Simulation summary

ZrPd7 [Fm-3m, cubic], 3 GPa / GFN1-xTB (tight binding) / shear modulus (Hill average): 41.54 GPa / Young's modulus (Hill average): 114.2 GPa / elastic constant C11: 187.2 GPa / elastic constant C12: 135.2 GPa / elastic constant C44: 56.85 GPa / Poisson's ratio (Hill average): 0.375
Li6UO6 [R-3m], +1% biaxial strain in the (0001) plane / PBEsol / lowest optical phonon at the zone centre (negative if imaginary): 40.94 cm⁻¹ / mean electronic relative permittivity: 3.204 / long-wavelength refractive index (mean over directions): 1.790 / birefringence (extraordinary less ordinary index): -0.073